DFT results

trigonal Y2RhPt3In2 (P3m1); r²SCAN; resistivity–mean free path product along the worst axis 21.6 ×10⁻¹⁶ Ω m²
triclinic CaAsSe3 (P1); r2SCAN+rVV10; energy above the hull (EAH) 107 meV per atom; cohesive energy of the solid 3.57 eV per atom; volumetric mass density 4.44 g cm⁻³
Na(NH3)2NH2 (C2221); r2SCAN+rVV10; effective mass of electrons 0.47 m₀
tetragonal CrSiAsO (P4/nmm); r²SCAN; net magnetization 0.0 μ_B/atom
monoclinic SbAsF8 (P21/m); r2SCAN+rVV10; Sb 5s orbital occupancy per atom 0.6; antimony 5s band centre (filled states only, valence band top at zero) -7.76 eV; Sb 5p orbital occupancy per atom 0.8; antimony 5p band centre (filled states only, valence band top at zero) -4.45 eV; As 4s orbital occupancy per atom 1.6; arsenic 4s band centre (filled states only, valence band top at zero) -5.56 eV
monoclinic K2SiS3 (C2/m); r2SCAN+rVV10; cell volume per atom 27 A^3/atom
orthorhombic CeBS3 (Pna21); r²SCAN; principal EFG component Vzz at the B site 2.50 ×10²¹ V/m²; asymmetry parameter of the electric field gradient at B 0.10; abs(CQ) for B 2.45 MHz; highest-frequency B NQR line 1.23 MHz
triclinic C18H16N2O2S2 (P-1); r2SCAN+rVV10 shifted to the HSE06 gap; direct absorption onset at α = 1 μm⁻¹ 3.97 eV; calculated excess of the optical onset over the energy gap 0.22 eV; direct absorption onset at α = 10 μm⁻¹ 4.09 eV; 589 nm absorption coefficient due to k-conserving transitions 0.00 per μm; photovoltaic efficiency limit of a 0.5 μm film from direct optical transitions 0.1 %